{"compound": "VTc2Ge", "space_group": "Fm-3m", "method": "DFT-r2SCAN", "formation energy from the elements [eV atom⁻¹]": -0.37}
{"compound": "PbGeF6", "space_group": "R-3m", "method": "DFT-PBE", "formation energy from the elements [eV atom⁻¹]": -2.43}
{"compound": "Cs2SiP2", "space_group": "#72", "method": "r2SCAN+rVV10", "calculated density [g cm⁻³]": 3.65, "energy relative to competing phases [meV atom⁻¹]": -110, "E_coh per atom [eV atom⁻¹]": 3.34}
{"compound": "NaCl-type LaO", "method": "DFT-PBE", "volume [Å3/atom]": 17.2}